Q: What does PET-OMAD-S (machine-learned potential) give for wurtzite AlP?
A: The atomic volume is 20.5 Å³ per atom.

Task: estimate the r²SCAN+rVV10 result for Ga2NCl [P-6m2].
Answer: atomic volume 19.9 Å³ per atom

Q: What does PET-MAD-S 1.6 (machine-learned potential) give for ordered W$_{0.375}$Mo$_{0.625}$N [P-6m2, No. 187] (at a pressure of 2 GPa)?
A: The atomic volume is 10.0 Å³ per atom.

Q: What does DFT-PBEsol give for HfGeSi2O8 [Pm]?
A: The atomic volume is 9.4 Å³ per atom.

Q: What does PBE+U give for Pb$_{2}$ZrTiO$_{6}$ [P4mm, No. 99]?
A: The atomic volume is 14.2 Å³ per atom.

Task: estimate the DFT-PBEsol result for HfW$_{2}$TiSi$_{4}$ [Pm, No. 6] (+1% biaxial strain parallel to (001)).
Answer: atomic volume 15.0 Å³ per atom

Task: estimate the PBEsol+D3(BJ) result for Cd$_{3}$SnSe$_{3}$Te [P3m1, No. 156].
Answer: atomic volume 30.3 Å³ per atom

Q: What does DFT-PBE give for RhNi$_{2}$ [P-3m1, No. 164]?
A: The atomic volume is 12.3 Å³ per atom.

Q: What does SCAN give for ordered Ge$_{0.625}$Sn$_{0.375}$ [Amm2, No. 38] (at a pressure of 5 GPa)?
A: The atomic volume is 25.2 Å³ per atom.

Task: estimate the MACE-MPA-0 (machine-learned potential) result for Zr$_{2}$AlBiTe$_{2}$ [P-4m2, No. 115].
Answer: atomic volume 23.9 Å³ per atom

Task: estimate the DFT (LDA) result for CSi$_{11}$ [R3, No. 146].
Answer: atomic volume 17.6 Å³ per atom

Task: estimate the SevenNet-0 (machine-learned potential) result for ordered Sn$_{0.5}$Ge$_{0.25}$Si$_{0.25}$ [Pm, No. 6].
Answer: atomic volume 28.8 Å³ per atom